Calculated properties

| Compound | Case | Theory | Remark | Binding energy (positive if bound) relative to 4 separate atoms of interstitial H 8.4 Å into the Si (Fermi level at the VBM of Si) [eV] | Binding energy (positive if bound) relative to 4 separate atoms of interstitial H 8.4 Å into the Si (Fermi level at mid-gap of Si) [eV] |
|---|---|---|---|---|---|
| Si vacancy containing 4 H atoms close to the interface between Si2N2O and the underlying Si(001) | 3.5 Å into the Si from interface 1 | HSE06 | one site in one model; a broken-symmetry spin state; not checked against measurements | 7.06 | 9.38 |